## Nb1.5Ni1.5P (I-4, No. 82), randomly mixed alloy
r²SCAN results
remark: The cell didn't keep the structure that is given, since its atoms moved up to 1.6 Å from their sites, so its values are those of a distorted form
ΔE_mix: 57.9 meV/atom
mixing enthalpy interaction parameter: 0.309 eV per shared site
calculated density: 7.77 g/cm³
relative volume of mixing ΔV_mix/V_Vegard: 3.6 %